[rev-vdW-DF2] fergusonite YNbO4 (C2/c): density = 5.52 g/cm³, energy above competing phases = -105 meV/atom [lab value: density = 5.57 g/cm³ (β-fergusonite, calculated from cell)]
[r²SCAN] Ag2BeGeS4 (I-4): density = 4.47 g/cm³, energy above competing phases = -2 meV/atom, cohesive energy = 3.69 eV/atom
[r2SCAN+rVV10] HgGe2Sb2 (R-3m): density = 7.82 g/cm³, energy above competing phases = 156 meV/atom, cohesive energy = 2.74 eV/atom, states at Fermi level = 0.35 per eV per atom
[r2SCAN+U] Ni3WO6 (R-3): density = 7.04 g/cm³, energy above competing phases = 126 meV/atom
[r²SCAN] HfGeSe (P4/nmm): density = 9.71 g/cm³, energy above competing phases = -28 meV/atom, cohesive energy = 5.30 eV/atom, states at Fermi level = 0.11 per eV per atom [lab value: density = 9.8 g/cm³ (tetragonal, X-ray density from lattice parameters)]
[r²SCAN] BaTa8O14 (Pbam): density = 10.49 g/cm³, energy above competing phases = -13 meV/atom, cohesive energy = 7.42 eV/atom
[r2SCAN+rVV10] Mg2In2Te5 (C2): density = 4.84 g/cm³, energy above competing phases = 21 meV/atom, cohesive energy = 3.06 eV/atom
[r²SCAN] InCr(BO3)2 (R-3): density = 4.95 g/cm³, energy above competing phases = 0 meV/atom, cohesive energy = 5.94 eV/atom
[r²SCAN] FeNiPt2 (P4/mmm): density = 15.49 g/cm³, energy above competing phases = -25 meV/atom, cohesive energy = 5.47 eV/atom, states at Fermi level = 0.54 per eV per atom [lab value: density = 15.39 g/cm³ (ferronickelplatinum, calculated from X-ray cell)]
[r²SCAN] Sr3Ga2O6 (I4/mmm): density = 5.53 g/cm³, energy above competing phases = 16 meV/atom, cohesive energy = 5.20 eV/atom
[r²SCAN] tungsten aluminum boride MAB phase: density = 10.65 g/cm³, energy above competing phases = -19 meV/atom, cohesive energy = 6.24 eV/atom, states at Fermi level = 0.19 per eV per atom
[r²SCAN] Y5BS4 (C2/m): density = 4.61 g/cm³, energy above competing phases = 14 meV/atom, cohesive energy = 5.83 eV/atom, states at Fermi level = 0.27 per eV per atom
[r²SCAN] ordered Cd0.75Zn0.25Se (P-43m): density = 5.49 g/cm³, energy above competing phases = 9 meV/atom, cohesive energy = 2.63 eV/atom
[r²SCAN] AlTaO4 (aluminum tantalate) (C2/m): density = 6.41 g/cm³, energy above competing phases = 7 meV/atom, cohesive energy = 7.02 eV/atom [lab value: AlTaO4 (alumotantite, Pbcn): density = 7.47 g/cm³]
[r2SCAN+rVV10] Tl2HfTe3 (P21/m): density = 8.15 g/cm³, energy above competing phases = 1 meV/atom, cohesive energy = 3.82 eV/atom
[r²SCAN] La2Ir5B4 (Fmmm): density = 13.36 g/cm³, energy above competing phases = -15 meV/atom, cohesive energy = 7.01 eV/atom, states at Fermi level = 0.26 per eV per atom
[r²SCAN] Fe3Ir5 (Cmmm): density = 17.27 g/cm³, energy above competing phases = 40 meV/atom, cohesive energy = 6.30 eV/atom, states at Fermi level = 0.82 per eV per atom
[r²SCAN] SrGe4O9 (P321): density = 4.87 g/cm³, cohesive energy = 5.14 eV/atom
[r2SCAN+U] Mg2TiO4 (magnesium orthotitanate) (P4_122): density = 3.54 g/cm³, energy above competing phases = 4 meV/atom [lab value: density = 3.52 g/cm³ (tetragonal)]
[r2SCAN+U] NaMn2Mo2O10H3 (C2/m): density = 3.79 g/cm³, energy above competing phases = -9 meV/atom
[r²SCAN] ZnSc6S4 (C2/m): density = 3.65 g/cm³, energy above competing phases = 85 meV/atom, cohesive energy = 4.95 eV/atom, states at Fermi level = 0.47 per eV per atom
[r²SCAN] CaCo2Si3 (I4/mmm): density = 4.47 g/cm³, energy above competing phases = 151 meV/atom, cohesive energy = 4.62 eV/atom, states at Fermi level = 0.51 per eV per atom
[r²SCAN] TlSc4Se3 (P6_3/mmc): density = 5.98 g/cm³, energy above competing phases = 23 meV/atom, cohesive energy = 4.66 eV/atom, states at Fermi level = 0.62 per eV per atom
[r²SCAN] Sr2Bi2O2S3 (C2/m): density = 5.82 g/cm³, energy above competing phases = -2 meV/atom, cohesive energy = 4.24 eV/atom